| Compound | Space group | Theory | Remark | Magnetization M [μ_B/atom] |
|---|---|---|---|---|
| tetragonal tantalum cobalt antimonide (Ta3Co2Sb2) | I4/mmm | r²SCAN | - | 0.00 |
| tetragonal platinum silicide (Pt5Si4) | I4/m | r²SCAN | - | 0.00 |
| GdInGe30Te24Se8 | Cm | r2SCAN+rVV10 | the magnetic order is undecided | 0.11 |
| rhombohedral BaSn(BO3)2 | R-3 | HSE06 | - | 0.00 |